Computed values

rev-vdW-DF2 predicts that orthorhombic CdCu2ZnO4 (cadmium copper zinc oxide) (space group Pmm2, no. 25) (on the lattice of MgCu2ZnO4) has an average nearest-neighbour interatomic distance of 1.980 angstrom and a mean Cd-site bond distance (CN = 8) of 2.427 angstrom. r²SCAN gives Ru5Ni3 (space group Cmmm) (on the lattice of Co5Ni3) an average nearest-neighbour interatomic distance of 2.449 angstrom and a mean Ru-site bond distance (CN = 12) of 2.471 angstrom. r²SCAN predicts that rhombohedral Nb-Ni compound Nb7Ni (space group R-3m, no. 166) (+1% uniaxial strain along [11-20], other dimensions held) has an average nearest-neighbour interatomic distance of 2.749 angstrom, a minimum first-shell coordination distance d_min of Nb of 2.679 angstrom and a longest Nb–neighbour distance in the first coordination sphere of 3.290 angstrom. r²SCAN gives LaFeO3 (space group Pm-3m) (on the lattice of LaAlO3) an average nearest-neighbour interatomic distance of 2.049 angstrom and a mean Fe-site bond distance (CN = 6) of 1.892 angstrom. r²SCAN gives Pd2Co3In3 (space group P-62m) (on the lattice of Pd2Au3In3) an average nearest-neighbour interatomic distance of 2.651 angstrom and a mean Co-site bond distance (CN = 12) of 2.993 angstrom. PBEsol gives tetragonal Mn-Pd-Ni-Ga compound MnPdNiGa (space group I-4m2, no. 119) (+2% biaxial strain in the (001) plane, other dimensions held) an average nearest-neighbour interatomic distance of 2.631 angstrom, a minimum first-shell coordination distance d_min of Ga of 2.631 angstrom and a longest Ga–neighbour distance in the first coordination sphere of 2.752 angstrom. HSE06+D3 gives monoclinic hafnium trisulfide (space group P21/m, no. 11) (+1% uniaxial strain along [010], other dimensions held) an average nearest-neighbour interatomic distance of 2.315 angstrom, a minimum first-shell coordination distance d_min of Hf of 2.576 angstrom and a longest Hf–neighbour distance in the first coordination sphere of 2.697 angstrom. r²SCAN gives monoclinic Ta-V-Rh-Ni compound TaV2Rh3Ni6 (space group C2/m, no. 12) (+4.5% biaxial strain in the (100) plane, other dimensions held) an average nearest-neighbour interatomic distance of 2.603 angstrom, a minimum first-shell coordination distance d_min of Ta of 2.625 angstrom and a longest Ta–neighbour distance in the first coordination sphere of 2.720 angstrom. PBEsol gives monoclinic AuSn4InSb4 (gold tin indium antimonide) (space group P2, no. 3) (-1.5% uniaxial strain along [001], other dimensions held) an average nearest-neighbour interatomic distance of 2.908 angstrom, a minimum first-shell coordination distance d_min of Sb of 2.896 angstrom and a longest Sb–neighbour distance in the first coordination sphere of 3.588 angstrom. r²SCAN gives rhombohedral Hf-Fe-Sn compound Hf3Fe4Sn (space group R-3m, no. 166) (on the lattice of Hf3Fe4Al) an average nearest-neighbour interatomic distance of 2.622 angstrom and a mean Sn-site bond distance (CN = 8) of 2.663 angstrom. r²SCAN gives tetragonal Ba4Ti3Se10 (barium titanium selenide) (space group I4/mmm, no. 139) (on the lattice of Ba4Zr3Se10) an average nearest-neighbour interatomic distance of 2.784 angstrom and a mean Ti-site bond distance (CN = 6) of 2.615 angstrom. PBEsol gives cubic Co4 Fe4 Ga4 Nb1 Ta3 (space group P-43m, no. 215) (+3% biaxial strain in the (111) plane, other dimensions held) an average nearest-neighbour interatomic distance of 2.534 angstrom, a minimum first-shell coordination distance d_min of Ga of 2.526 angstrom and a longest Ga–neighbour distance in the first coordination sphere of 2.611 angstrom.